Simulation summary

With DFT-PBEsol, we obtain for LiNbO3-type lithium metatantalate (+1.6% biaxial strain in the (10-10) plane) (remark: doubtful: two programs disagree under PBEsol) a static dielectric constant of 41.2. In experiments on unstrained LiTaO3 (R3c), the static permittivity is 43 (300 K, at 1 MHz). Calculations on TaGaBa2O6 [Fm-3m] with DFT (r2SCAN) yield a static dielectric constant of 28.2. Calculations on Zn3IrTi4 [P4/mmm] with PET-OMat-S (machine-learned potential) yield a formation energy of -0.37 eV per atom. With B3PW91, we obtain for KNaTeBr6 [P312] a theoretical band gap of 3.70 eV. Calculations on CuZn2AlTe4 [I-42m] with DFT (r2SCAN) yield a lattice constant a of 6.078 Å, a lattice constant c of 12.12 Å, a density of 5.429 g/cm³, a mean distance to the nearest neighbour of 2.607 Å and a mean distance from Zn to its 4 nearest neighbours of 2.647 Å. Calculations on HgCdBeSe3 [Cm] with rSCAN yield a volume of 24.6 Å³ per atom. With DFT (r2SCAN), we obtain for cubic diamond (carbon) (+1.5% biaxial strain in the (110) plane) (remark: without LO-TO splitting) a highest zone-center phonon frequency of 1312 cm⁻¹. As measured, unstrained C (diamond, Fd-3m) has a highest zone-centre phonon of 1331 cm⁻¹ (Raman). With HSE06+D3(BJ), we obtain for Hf3S2Se3Te [P3m1] a volume of 23.6 Å³ per atom. With PET-OMat-S (machine-learned potential), we obtain for Al6Os3Ti2Hf [Imm2] (remark: without LO-TO splitting) a highest zone-center phonon frequency of 392 cm⁻¹. With hybrid DFT (HSE06), we obtain for AlWS4 [Cmmm] (+3.6% shear strain between [100] and [001]) a lowest optical phonon at the zone centre (negative if imaginary) of -221.9 cm⁻¹. Calculations on Sn4TiS4Se6 [P3m1] (+0.75% biaxial strain in the (0001) plane) with vdW-DF3-opt1 yield a volume of 23.9 Å³ per atom. Calculations on TiCd [P-6m2] (on the lattice of MgTi) with DFT-PBEsol yield a resistivity from phonons at 300 K (in the basal plane) of 47.87 μΩ cm, a resistivity from phonons at 300 K (along c) of 766.9 μΩ cm, an electron-phonon coupling constant λ of 0.759 and an electrons' mean free path at 300 K of 4.468 nm. Calculations on AgLiHgSiS4 [I-4] with PBEsol+D3(BJ) yield a theoretical band gap of 1.40 eV. Calculations on VSn3S7Te [P3m1] (on the lattice of Sn3ZrS7Te) with rVV10+SOC yield a density of states within about 0.4 eV of the Fermi level of 0.285 states/eV per atom, a largest spin moment on one atom of 1.410 μB and a largest orbital moment on one atom, in size of 0.028 μB. With r2SCAN+rVV10, we obtain for ordered Hf0.2Ti0.8S2 [C2/m] a formation energy of -1.64 eV per atom. With DFT (LDA), we obtain for PbSi7 [P3m1] a density of states within about 0.2 eV of the Fermi level of 0.185 states/eV per atom. With DFT-PBEsol, we obtain for NbAg2 [P6/mmm] a theoretical band gap of 0.00 eV. With r2SCAN+rVV10, we obtain for In2PdIrMg4 [P-6m2] a volume of 19.3 Å³ per atom. Calculations on Cs2RbP [Fm-3m] with DFT-PBEsol (remark: doubtful) yield a mean electronic relative permittivity of 7.567 and a long-wavelength refractive index (mean over directions) of 2.751. With PET-OMat-S (machine-learned potential), we obtain for SnSc [Cmcm] a lowest optical phonon at the zone centre (negative if imaginary) of 63.26 cm⁻¹. Calculations on In3GaPAs3 [R3m] with DFT-PBEsol yield a formation energy of -0.19 eV per atom. With rVV10, we obtain for Bi3AsSe6 [R3m] (-1% biaxial strain in the (0001) plane) a volume of 28.1 Å³ per atom. With LAK, we obtain for AuAl [P63/mmc] (on the lattice of AuSn) a density of states within about 0.2 eV of the Fermi level of 0.513 states/eV per atom and a mean Fermi velocity of 8.707 10⁵ m/s. With DFT-PBEsol, we obtain for MgNaAsO4 [I-4] a mean electron effective mass of 0.49 electron masses.